We ran r2SCAN+rVV10 on a gain peak (mostly the O-H stretch of hydrogen-bonded OH bonded to Hf and Zn) in the infrared difference spectrum (after less before, reacting groups only, field normal to the surface, 20 cm-1 line width) of the step O-H* + HfCl4 → O-HfCl3* + HCl on hydroxylated (0001) face of wurtzite-phase ZnO with bridging OH at an areal density of 5.6 nm⁻² (1.1 nm² per periodic cell) (remark: not checked against measurements; the slab has an unscreened polarization field; the product may have lower forms) and found that its infrared intensity gained (per cell, as that of one line of the same height) is 20 km/mol.

We ran r2SCAN+rVV10 on the reaction B-O + CH3OH → B-OCH3 + H-O of one molecule with one B-O bond in borophosphosilicate glass with three B and two P to 14 Si (modelled as Si28B6P4O75) (at one 1.35 Å bond picked for a low product, with the attacked B bonded to 3 O, and the leaving O to 1 B and 1 Si at an angle of 155° to the bond) (remark: barely checked against measurements; the glass is a bond-switching model; probably about 0.2 eV too low, to judge by coupled cluster on molecules; a higher saddle may lie on the way) and found that its transition-state energy (relative to the free gas and the empty glass) is 0.78 eV and its activation barrier (from the molecule's lowest state beside the bond) is 1.53 eV.

When NH2NH adsorbate on Ru(0001) with a preadsorbed chd density of 1.3 nm⁻² (1.59 nm² cell, chd: 1,3-cyclohexadiene) is calculated with r2SCAN+rVV10//rev-vdW-DF2 (remark: the same calculation in rev-vdW-DF2 missed its lab check on clean surfaces; the search may have missed a lower arrangement of the layer; the clean surface's cell may differ in width), the change in adsorption energy from the clean surface (positive if weaker) is 0.27 eV.

When an O atom (bonded to 1 In and 2 Ga at 1.86 to 2.13 Å) in amorphous InGaO_x (In/Ga = 1/5) (pristine, quenched model 8) is calculated with r2SCAN (remark: such values missed their lab check; a learned potential made the glass), the quadrupole coupling C_Q of ¹⁷O is 3.81 MHz and the field-gradient asymmetry η is 0.38.

When the reaction Pt(CH2CHCH2)2(g) + 1/2 O2(g) → Pt(s) + 2 CH2CCH2(g) + H2O(g) is calculated with rev-vdW-DF2 (remark: this method missed its lab check, putting depositions too far uphill), the electronic reaction energy is -0.61 eV, the reaction free energy with each gas at 1 bar (200 °C) is -1.98 eV, the reaction free energy with each gas at 1 bar (300 °C) is -2.24 eV and the reaction free energy with each gas at 1 bar (400 °C) is -2.50 eV.

We ran harmonic transition-state theory on rev-vdW-DF2 on the splitting of surface-bound Co(CH2CHCH2)(CO)3 into surface-bound Co(CH2CHCH)(CO)3 and H on the Co/Si-terminated (100) face of CoSi already carrying 6.4 adsorbed chlorine atoms per square nanometer (slab cell with a surface area of 1.56 nm²) (remark: this method missed its lab check on clean surfaces' barriers; the surface itself rearranges; the layer rearranges into a higher form than its reference, and a lower one may exist; the barrier may be too high, as the path starts above the reactants' lowest state; may be too fast, as any rise to the separated fragments isn't counted) and found that its log10 of the forward rate constant in s⁻¹ (200 °C) is 7.6, its log10 of the forward rate constant in s⁻¹ (300 °C) is 8.9 and its log10 of the forward rate constant in s⁻¹ (400 °C) is 9.8.

We ran ωB97M-V//PBE0-D3(BJ) on the gas-phase reaction HfI4 + NH3 → HfI3(NH2) + HI (remark: not checked against measurements) and found that its Gibbs energy of reaction at 500 K and 1 bar is 33 kJ/mol and its Gibbs energy of reaction at 700 K and 1 bar is 24 kJ/mol.

When a Hf atom (bonded to 12 C) of intact adsorbed HfCp2Me2 on surface-hydroxylated m-HfO2(-111) (2.3 OH_t and 2.3 OH_br per nm²) (adsorption density 0.76 nm⁻²) is calculated with r2SCAN ΔSCF on r2SCAN+rVV10 geometries (remark: its lab check passed, but had no case like this; its calibration, in a metal, may not carry over; less sure for a transition metal in a compound), the core-level Hf 4f7/2 binding energy (from the vacuum level of the adsorbate-free surface, calibrated to one measured line) is 21.01 eV.

We ran r2SCAN ΔSCF on an O atom (bonded to 2 W at 2.14 to 2.15 Å and 2 Hf at 2.26 to 2.40 Å; 3.1 Å from the defect's centre; 1.5 Å into the amorphous HfO2 from the electrode's outer plane) at N on O's site (1.3 Å outside the electrode's outer plane) in a stack of metal-insulator-metal stack (amorphous HfO2, W(110) electrodes, O excess of 6.2 atoms/nm²) (remark: atoms' shifts narrowly missed their lab check; one small model of the interface; the stack has a lower, rebuilt form; the oxide's binding energies are probably too high) and found that its core-level O 1s binding energy (from the Fermi level, calibrated to one measured line) is 530.89 eV.

When an ordered monolayer of the carboxylic acid C8H8O2 (R-COOH → RCOO* + H*, R = benzyl, H* on a surface anion) on clean anatase TiO2(101) surface (molecules packed at 5.17 per nm², 2 to a cell) is calculated with rev-vdW-DF2 (remark: not checked against measurements), the reaction energy per molecule (from the uncoated surface and the gas, negative if favourable) is -1.39 eV and the reaction energy per area (from the uncoated surface and the gas, negative if favourable) is -7.2 eV/nm².

When the reaction SiF4* → SiF3* + F* on Ru/Si-terminated CsCl-type RuSi(110) precovered with 12.3 F per nm² (0.97 nm² cell) is calculated with optB88-vdW//rev-vdW-DF2 (remark: the same calculation in rev-vdW-DF2 missed its lab check on clean surfaces' barriers; the layer has a lower arrangement that the search missed; the surface itself rearranges; counts from the reactant's rearranged layer; may include a further rebuilding of the surface; it binds differently on the clean surface), the energy of the transition state less that on the clean surface, both relative to the gas is 1.13 eV.

When the aqueous etching reaction in which HF acts with HCl to split the Si–N bond of Si(NH2)(OH)2-N(SiH3)2 (a model cluster for Si3N4) (extra explicit H2O: 3, etchant: 1 mol/L, preassociated, mechanism: associative) is calculated with r2SCAN-D4/SMD//B3LYP-D4 (remark: this method missed its lab check), the Gibbs energy of the reactant complex relative to the separated reactants (25 °C) is -28.3 kJ/mol, the Gibbs energy of the first transition state relative to the separated reactants (Si-F forms, 25 °C) is -9.0 kJ/mol, the Gibbs energy of the first intermediate relative to the separated reactants (adduct, 25 °C) is -40.5 kJ/mol, the Gibbs energy of the second transition state relative to the separated reactants (H transfer, 25 °C) is -22.1 kJ/mol, the Gibbs energy of the second intermediate relative to the separated reactants (adduct, 25 °C) is -50.0 kJ/mol and the Gibbs energy of the third transition state relative to the separated reactants (Si-N breaks, 25 °C) is -42.2 kJ/mol.

We ran RPBE on rescaled r2SCAN geometries on the interstitial-interstitial C–H complex in Mo [Im-3m, #229] (108-atom host supercell) (remark: not checked against measurements; the interaction reaches far, so further shells and periodic images may matter) and found that its binding energy (of the most stable configuration found, positive if they attract) is 0.098 eV.

We ran r2SCAN+rVV10 on a zero-bias junction of FE Hf0.5Zr0.5O2(001) (Pca2_1) with N-terminated TiN(111) on both sides (film of 8 cation layers, ordered alloy, rock-salt TiN strained to the film lattice, abrupt monodomain model, polarization zero in cubic fluorite, O deficit of 1/2 per outermost cation at the top interface, polarization pointing away from the top interface) (remark: not checked against measurements) and found that its out-of-plane polarization in the film's middle as a share of the bulk's is 133 %.

When In migration by the vacancy mechanism in Ti5Si3 [P63/mcm] (on Ti's site, paired with a vacancy of Ti, rich limits set by the pure elements or spontaneous vacancies, ignoring other compounds) is calculated with r2SCAN (remark: this method missed its lab check; an upper bound; diffusion in real samples may be far faster), the activation energy of diffusion with equilibrium vacancies (Ti-rich) is 5.33 eV and the activation energy of diffusion with equilibrium vacancies (Si-rich) is 4.03 eV.

When the reactant complex of the gas-phase oxidative addition W(CO)5 + HBr → WHBr(CO)5 (singlet) is calculated with r2SCAN-D4//ωB97X-D3(BJ) (remark: not checked against measurements), the enthalpy at 298 K relative to the separated reactants is -65.4 kJ/mol.

We ran r2SCAN-D4//ωB97X-D3(BJ) on the gas-phase dissociative ionization e⁻ + SiCl3(hmds) → SiCl2(hmds)⁺ (rearranged) + Cl + 2 e⁻ (hmds: bis(trimethylsilyl)amido) (remark: not checked against measurements) and found that its thermochemical threshold energy at 0 K is 10.10 eV.

When a Si dangling bond (backed by three O) with added OH near the interface of SiO2 on Si(001) (model 2) (d_int = 2.6 Å (in a-SiO2, from interface #1)) is calculated with HISS (remark: one site in one model; the site was built around H, so may be tight; a lower structure may be missing; its depth differs with its charge; not checked against measurements), the passivation reaction energy (negative if exothermic) exchanging atoms with O2 molecules and H2 molecules (Fermi level at mid-gap of Si) is -5.81 eV and the passivation reaction energy (negative if exothermic) from H2O, releasing 1/2 H2 (Fermi level at mid-gap of Si) is -3.05 eV.

We ran ωB97M-V/SMD//B3LYP-D4 with 12 explicit outer waters on the aqueous [TiO(C2H4NO2)2(OH)]⁻ ion (octahedral, singlet, ligand bound by 2 amine N and 2 carboxyl O; ligand, in any protonation state: glycinate) and found that its total intrinsic atomic orbital charge on the outer waters is -0.40 e.

When SiHCl3 on the Si-terminated TiSi2(111) slab (Strukturbericht C54, initial F adatom density 13.2 per nm²) (slab cell with a surface area of 1.36 nm²) is calculated with r2SCAN+rVV10//rev-vdW-DF2 (remark: the same calculation in rev-vdW-DF2 missed its lab check on clean surfaces; the surface itself rearranges; the layer rearranges into a lower form than its reference; the search may have missed a lower arrangement of the layer; may include a further rebuilding of the surface; the layer is metastable), the adsorption energy (negative if bound) is -0.41 eV.

We ran rev-vdW-DF2 on an interstitial fluorine impurity just beneath the (100) face of copper (weakest-bound F at 5.1 atoms/nm² (3/cell), most stable site at 2.15–4.3 Å depth, others still adsorbed) (remark: metastable, as a structure with another adatom moved lies lower) and found that its largest displacement of a host atom (in the cell, from all its F atoms together) is 1.15 Å and its strain energy of the host lattice (in the cell, from all its F atoms together) is 2.26 eV.

When a Pt-for-Be substitution (Pt_Be) in α-BeO (optimal growth conditions for doping, Pt at 0 eV and Be at -4.85 eV on a chemical-potential scale where the pure elements are 0) is calculated with r2SCAN with HSE06 band edges (remark: not converged with the cell's size; an unsure finite-size correction; not checked against measurements), the formation energy with Fermi level at valence band top (charge +3) is 0.56 eV, the formation energy with Fermi level at valence band top (charge +2) is 0.86 eV, the formation energy with Fermi level at valence band top (charge -3) is 25.68 eV and the formation energy with Fermi level at valence band top (charge -4) is 33.50 eV.

We ran r2SCAN on HSE06 geometries on K on Ga's site in beta-Ga2O3 [C2/m] (charge -1, spin 1/2, on the Ga site with 6 O at a mean 2.00 Å, about C1 symmetry, nucleus: Ga with 6 O at 1.95 to 2.08 Å, 2.08 Å from the atom with the most spin) (remark: this charge is never the stable one; the isotropic part lacks core polarization; in a test radical the isotropic part was over 25% off the all-electron value) and found that its isotropic ⁶⁹Ga hyperfine coupling a is -33.4 MHz and its axial ⁶⁹Ga hyperfine coupling b (A∥ = a + 2b) is -0.56 MHz.

We ran HSE06-D3//r2SCAN+rVV10 on XeF2 adsorbed on Si(111), with one Cl on each top Si atom (coverage 0.87 per nm², intact) (remark: not checked against measurements; at best metastable, as a reacted form is lower in r2SCAN+rVV10) and found that its adsorption energy (negative if bound) is -0.22 eV.